perovskite BaTiO3 with 1 Ba substituting for Ti and 1 O vacancy per 8 formula units, single-domain Cm phase, lowest-energy configuration sampled, clamped at its stress-free lattice, 0 K, pseudocubic axes ordered a ≤ b ≤ c
functional: r2SCAN+rVV10 with PBEsol's Born charges and ε∞
remark: this method missed its lab check; seems to include a switch that may be irreversible; the cell is polar, so this may be a frozen ferroelectric's response
b-axis large-signal dielectric constant κ for a ±1 MV/cm field swing: 71.3
change in b-axis polarization from 0 to 1 MV/cm, for the stiffer sign of the field: 4.55 μC cm⁻²
ESD at 1 MV/cm along b (stiffer bias polarity): 2.19 J/cm³
induced polarization ΔP at E = 1 MV/cm in the more polarizable sense of b: 7.90 μC cm⁻²
energy-storage density W at E = 1 MV/cm (E ∥ b, softer polarity): 2.76 J/cm³

HF-assisted water attack on Si(SiH3)3–Cl (molecular model of halogen-etched silicon) with Si–Cl bond rupture in aqueous solution, 3 added explicit waters, c(etchant) = 1 mol/L, along the associative path
functional: PBE0-D3(BJ)/SMD//B3LYP-D4
remark: this method missed its lab check; the vibrations don't confirm a saddle
relative Gibbs energy of TS1 (Si-O formation, 25 °C, separated reactants taken as zero): 41.1 kJ mol⁻¹

Si(100)-(2×1) passivated with one H per dimer atom (two per dimer), etch step Cl2(g) → Cl (held as an anion, near the surface but with no covalent bond to it) + Cl (on a further Si and a further Si), with the surface's Si-Si parted (the first reaction of Cl2 near the Si-Si back bond of (*Si)2SiCl2; once the site has reacted with 1 HCl), cell area 1.18 nm²
functional: transition-state theory on rev-vdW-DF2//r2SCAN+rVV10
remark: r2SCAN+rVV10 missed its lab check on barriers; a lower path may exist; another bond may react more easily
log10(rate/s⁻¹) per free site, from the gas at 1 Torr and 25 °C: 1.1
log10(rate/s⁻¹) per free site, from the gas at 1 Torr and 250 °C: 1.5
log10(rate/s⁻¹) per free site, from the gas at 1 Torr and 600 °C: 1.9
log10 of the rate constant (s⁻¹) from the adsorbed state at 25 °C: 6.4
log10 of the rate constant (s⁻¹) from the adsorbed state at 250 °C: 8.6
log10 of the rate constant (s⁻¹) from the adsorbed state at 600 °C: 9.8

bcc Mo Σ5 (001) twist grain boundary containing Cu, one segregated atom for every 0.99 nm² of boundary
functional: RPBE
remark: only its sign in r2SCAN was checked against measurements
Δ(2γ_int) per solute atom in the Rice-Wang model, solute in the as-cleaved position (negative = embrittling): -0.58 eV

the gas-phase dissociative ionization e⁻ + COS → CS + O⁺ + 2 e⁻
functional: CCSD(T)//ωB97X-D3(BJ)
remark: not checked against measurements
0 K thermochemical threshold energy: 20.32 eV

amorphous In-Ga-Zn oxide (In:Ga:Zn = 2:1:1), In atom (bonded to 5 O; 2.72 Å from the defect) at interstitial H (charge -1; as a hydroxyl; nearest metals Zn at 2.1 Å, Zn at 2.3 Å, Ga at 2.3 Å, In at 2.7 Å and In at 3.0 Å)
functional: DFT (r2SCAN)
remark: such values missed their lab check, which had only other elements; a learned potential made the glass; it may ionize in a larger cell; metals trap two of the electrons, and in HSE06 such forms are almost never as stable as charge +1; the sign means little, as η is near 1
¹¹⁵In quadrupole coupling C_Q (eQV_zz/h): 34 MHz
asymmetry parameter η of the electric field gradient tensor: 0.92

dissociation of adsorbed HCl into Cl* and H* on Ru(0001) at a Cl precoverage of 7.9 nm⁻², A = 1.02 nm²
functional: RPBE//rev-vdW-DF2
remark: it binds differently on the clean surface; the clean surface's value is doubtful
ΔEa,app (covered − clean), with gas-phase reference states: 0.98 eV

Cu in Fm-3m, step along [1-12] on the (110) surface, 6-fold coordinated Cu atom (neighbors within 3.03 Å) on the stepped (13 11 -1) surface with 12.4 Å wide terraces and unreconstructed single-layer steps
functional: DFT (PBEsol)
outward relaxation perpendicular to the vicinal surface relative to the bulk-terminated position: -0.15 Å
mean signed deviation of bond lengths from their bulk values: -2.9 %
centre of the occupied d band (εd − EF): -2.32 eV

(101)-oriented α-cristobalite SiO2 with 4.9 single surface silanol groups per square nanometer, etch step (*O)Si(OH)3 + H3PO4(g) → *OH + Si(OH)3(OPO(OH)2)(g) (H3PO4 breaking the last Si-O back bond; once the site has reacted with 2 H2O), in-plane cell area of 1.63 nm²
functional: RPBE//r2SCAN+rVV10
remark: r2SCAN+rVV10 missed its lab check on barriers
Ea (from the adsorbed state): 2.14 eV
energy of the transition state with respect to the infinitely separated reactants: 1.68 eV

Si3N4 (amorphous, surface NH2: 4.3 nm⁻², surface NH: 4.3 nm⁻²), etch step (*N)SiF3 + HCl(g) → *NH + SiClF3(g) (HCl breaking the last Si-N back bond; once the site has reacted with 2 HF), Si center with bond distances of 1.58, 1.58 and 1.58 Å to F and 1.67 Å to N before reaction, 1.67 Å bond cleaved, 1.16 nm² simulation cell
functional: HSE06-D3(BJ)//r2SCAN+rVV10
remark: not checked against measurements; one patch of a glass that a learned potential made; one site of one small amorphous model; the surface is metastable, as it has a lower form
energy of adsorption before reaction (negative = favourable): -0.28 eV

free pair of neutral germanium and palladium atoms, pair energy minus the sum of the isolated-atom energies, lowest state found
functional: scalar-relativistic LDA
remark: not checked against measurements
interaction energy at a separation of 0.7 Å: 668.1 eV
interaction energy at a separation of 0.8 Å: 408.0 eV
interaction energy at a separation of 0.9 Å: 255.1 eV
interaction energy at a separation of 1 Å: 159.8 eV
interaction energy at a separation of 1.1 Å: 98.20 eV
interaction energy at a separation of 1.2 Å: 59.28 eV

4H-SiC in P63mc, interstitial O next to interstitial O, 4H polytype, charge +1, spin 1/2, about Cs symmetry, nucleus: Si with 4 C at 1.81 to 1.89 Å, 1.81 Å from the atom with the most spin, mean of 2 alike
functional: r2SCAN on HSE06 geometries
remark: this charge is never the stable one; the isotropic part lacks core polarization
²⁹Si isotropic hyperfine coupling constant: 27.5 MHz
silicon-29 dipolar hyperfine coupling constant (A∥ − A_iso)/2: 1.27 MHz

nitrogen-on-oxygen substitutional defect in InGaZnO4 (amorphous, 3 K/ps cooling), parent site O, CN = 3: Zn (1.99 Å), In (2.03 Å), In (2.05 Å)
functional: HSE06 (relaxed in HSE06)
remark: a learned potential made the glass; not checked against measurements, and a related check on crystals missed; one site in one model
O-vacancy filling reaction energy vs. ½N2 (q_empty = 0, q_filled = -1, EF at CBM, favorable below zero): 1.02 eV
O-vacancy filling reaction energy vs. ½N2 (q_empty = +2, q_filled = -1, EF at CBM, favorable below zero): 0.09 eV

rearranged form of hydroxylated hexagonal La2O3(0001), with OH, after adsorbing 5.0 HCl per nm², reaction HCl(g) → HCl(surface, split or whole), 1.20 nm² cell
functional: rev-vdW-DF2//r2SCAN+rVV10
remark: not checked against measurements; a rebuilt layer, which a real surface needn't reach
ΔEr averaged over coverage from 0 to this value: -1.75 eV
coverage-averaged reaction energy, 3.3 nm⁻² → this coverage: -1.31 eV

free pair of neutral technetium and bismuth atoms, energetically lowest electronic state obtained
functional: scalar-relativistic r2SCAN
HOMO level at 1.5 Å separation: -4.21 eV
HOMO level at 1.6 Å separation: -4.06 eV
HOMO level at 1.8 Å separation: -4.06 eV
HOMO level at 2 Å separation: -3.98 eV
HOMO level at 2.2 Å separation: -3.95 eV
HOMO level at 2.4 Å separation: -4.01 eV

reconstruction of the F-bearing fluorinated (-111) facet of m-HfO2, with 0.8 O removed per nm² and 2 F put in place of each, reaction O(surface) + F2(g) → 2 F(surface) + 1/2 O2(g), cell area 1.31 nm²
functional: r2SCAN+rVV10
remark: not checked against measurements; a rebuilt layer, which a real surface needn't reach
ΔEr averaged over coverage from 0 to this value: -4.45 eV

intermediate in the aqueous cleavage of the Si-O bond of Si(CH(CH3)2)(OH)2-OSiH3 (a cluster model of a low-k film or a silane's monolayer) by water (helped by H3PO4), 3 further explicit waters, etchant at 1 mol/L, associative path; at this point: adduct
functional: B3LYP-D4/C-PCM
Si–O_LG distance (LG: leaving group): 1.886 Å

gaseous SiCl(OH)2⁺, singlet, cation of: chlorodihydroxosilicon
functional: ωB97X-D3(BJ)
zero-point energy correction: 0.847 eV
lowest harmonic frequency: 241 1/cm
highest harmonic frequency ω_max: 3850 1/cm

H interstitial in amorphous In-Ga-O (In:Ga = 3:1), 180-atom model no. 7
functional: HISS + transition-state theory with r2SCAN prefactors
remark: a learned potential made the glass; the activation energy is too high, to judge by measurements; the highest saddle's energy is only estimated
base-10 logarithm of the defect diffusivity in cm²/s at 100 °C in the +1 charge state: -17.6
base-10 logarithm of the defect diffusivity in cm²/s at 200 °C in the +1 charge state: -14.2
base-10 logarithm of the defect diffusivity in cm²/s at 300 °C in the +1 charge state: -12.0
base-10 logarithm of the defect diffusivity in cm²/s at 400 °C in the +1 charge state: -10.4

gas-phase reaction VMe4 + H2O → VMe3(OH) + CH4
functional: PBE0-D3(BJ)
magnitude of the imaginary vibrational frequency at the first-order saddle point: 1127 1/cm
length of the O-H bond being cleaved at the first-order saddle point: 1.171 Å
length of the V-C bond being cleaved at the first-order saddle point: 2.242 Å
forming C-H bond length in the transition state: 1.428 Å
forming V-O bond length in the transition state: 2.026 Å

SiCl4 adsorbed on fluorinated MgO(111), with 13.1 bridging F per nm², coverage 1.09 per nm², intact
functional: r2SCAN+rVV10
smallest interatomic distance between non-bonded adsorbate Cl and surface Mg atoms: 3.84 Å
largest Si-Cl bond length change, adsorbed minus free molecule: 0.001 Å

gaseous MeCHO, name: acetaldehyde
functional: CCSD(T)//ωB97X-D3(BJ)
vertical ionization potential: 10.30 eV
AIE: 10.20 eV

cyclopentadiene adsorbed on Al/Ir-terminated IrAl(110)
functional: RPBE//rev-vdW-DF2
remark: the same calculation in rev-vdW-DF2 missed its lab check
adsorption energy E_ads (negative = bound): -0.84 eV
formation energy relative to CH4(g) and H2(g): 5.66 eV

vanadium at the coincidence-lattice interface of copper (111) with the (0001) face of β-phase Si3N4, most stable interstitial configuration, interfacial area of 0.50 nm² per solute, 9:1 surface-cell matching, rotated 0°, strains of -0.3% and -0.3% applied to Si3N4
functional: DFT (r2SCAN)
remark: not checked against measurements; an idealized interface, with no sites tried inside the Si3N4
energy of the segregated solute minus that of the solute on a substitutional site in bulk Cu: -0.47 eV

aqueous-phase Si–N bond breaking by NH3 in silicon nitride modeled by the Si(NHSiH3)2(OH)-NHSiH3 cluster, 3 added explicit waters, c(etchant) = 1 mol/L, along the associative path
functional: r2SCAN-D4/SMD//B3LYP-D4
remark: this method missed its lab check
free energy of the pre-reaction complex with respect to the isolated reactants at 25 °C: 12.5 kJ mol⁻¹
relative Gibbs energy of TS1 (Si-N formation, 25 °C, separated reactants taken as zero): 87.5 kJ mol⁻¹
Gibbs free energy of the intermediate (adduct) relative to the separated reactants at 25 °C: 76.5 kJ mol⁻¹
relative free energy of the product complex (PC) at 25 °C, with the sum of the isolated reactants set to zero: 22.7 kJ mol⁻¹

La3Ga in Pm-3m, r2SCAN structure
functional: PBEsol + Boltzmann transport with a constant mean free path
remark: not checked against measurements; the lattice has imaginary phonons at 295 K in one or more functionals
transverse orbital magnetoresistance Δρ/ρ at Bλ = 100 T nm (averaged over three axes): 1.8 %
transverse orbital magnetoresistance Δρ/ρ at Bλ = 1000 T nm (averaged over three axes): 44 %
three-axis-averaged longitudinal orbital magnetoresistance at Bλ = 100 T·nm: 1.5 %
three-axis-averaged longitudinal orbital magnetoresistance at Bλ = 1000 T·nm: 35 %

Pca2₁ Hf0.5Zr0.5O2 with 6.25% Y on cation sites, compensated by vacancies on 1.56% of O sites, biaxially strained (-2%) (001) film, single Hf15Zr15Y2O63 SQS, coherent polarization reversal through the tetragonal structure
functional: DFT (PBEsol)
remark: the same calculation in r2SCAN+rVV10 missed its lab check; real films switch at far lower fields
ideal coercive field from the steepest point of the switching energy profile, forward: 9.8 MV/cm
intrinsic coercive field for backward switching, from the steepest slope of the energy path: 7.1 MV/cm

gas-phase dissociative ionization e⁻ + Si(NMe2)2(OMe) → Si(NMe2)(OMe) + NMe2⁺ + 2 e⁻
functional: r2SCAN-D4//ωB97X-D3(BJ)
remark: not checked against measurements; a ground state's spin is unsure; the ion is taken intact, though it has a lower isomer
0 K thermochemical threshold energy: 10.52 eV

amorphous In-Zn-O with In:Zn = 1:1, In atom (bonded to 5 O at 2.01 to 2.38 Å), pristine structure from quench run 2
functional: HSE06 on r2SCAN geometries
remark: such values missed their lab check, which had only other elements; a learned potential made the glass
¹¹⁵In quadrupole coupling C_Q (eQV_zz/h): -409 MHz

gaseous W(PH3), name: (phosphine)tungsten
functional: binary-encounter-Bethe (BEB) theory on Hartree-Fock orbitals with an ωB97M-V threshold
remark: not checked against measurements; its ionization threshold is unsure; Hartree-Fock's electronic state may differ from DFT's; a ground state's spin is unsure
total electron-impact ionization cross section at 8 eV: 0.752 Å²
total electron-impact ionization cross section at 10 eV: 1.94 Å²
total electron-impact ionization cross section at 12 eV: 3.27 Å²
total electron-impact ionization cross section at 15 eV: 4.94 Å²
total electron-impact ionization cross section at 20 eV: 7.39 Å²
total electron-impact ionization cross section at 30 eV: 10.1 Å²

β-Ga2O3, (O_i–O_i) defect complex, charge +1, spin 1/2, about C1 symmetry, nucleus: Ga with 6 O at 1.91 to 2.04 Å, 2.02 Å from the atom with the most spin
functional: hybrid DFT (HSE06)
remark: this charge is never the stable one
CQ(⁶⁹Ga): 13.4 MHz
ηQ: 0.67
spin density integrated over the atom's Voronoi cell: -0.001 electrons
local s-channel spin population (PAW-sphere projection): -0.002 electrons
site-projected net spin of p character (PAW sphere): -0.002 electrons
d-projected spin magnetization within the atom's PAW sphere: 0.002 electrons

amorphous Ru46W28N26, spin-unpolarized
functional: RPBE on rescaled r2SCAN cells
remark: not checked against measurements; a learned potential made the glass
density: 12.65 g cm⁻³